Compound; Case; Functional; Quadrupole coupling eQVzz/h of ²⁷Al [MHz]; Net spin on the atom (in its Voronoi cell) [electrons]
wurtzite aluminium nitride; complex formed by zinc on the aluminum site and zirconium on the aluminum site, charge -1, spin 1/2, about Cs symmetry, nucleus: Al with 4 N at 1.86 to 1.91 Å, 3.32 Å from the atom with the most spin, mean of 2 alike; PBEsol on HSE06 geometries; -3.17; 0.014
sapphire (aluminum(III) oxide); vanadium on the aluminum site, charge -1, spin 3/2, about C3 symmetry, nucleus: Al with 6 O at 1.80 to 2.00 Å, 3.23 Å from the atom with the most spin, mean of 3 alike; PBEsol on HSE06 geometries; -4.24; 0.004